Hf on Ga's site with added H near the interface of amorphous Al2O3 on β-Ga2O3(-201), 2.3 Å into β-Ga2O3 from interface 1 by r2SCAN (remark: one site in one model; shallow levels aren't counted; its depth differs with its charge) → stable charge across the gap of β-Ga2O3 2 e